At the a learned potential, on a structure that it relaxed and DFT didn't level, ScNi2In [Fm-3m] (partner: Al(001), face: (1 1 0)) shows a Wad on Al(001) (MLIP energies and geometry, not DFT-relaxed) of 2.65 J/m2, a wetting ratio with Al(001) from a machine-learned potential (structure relaxed with that potential, not with DFT) of 1.13 and an interfacial energy γ_int against Al(001) computed and optimized with a machine learning interatomic potential without DFT optimization of 0.20 J/m2.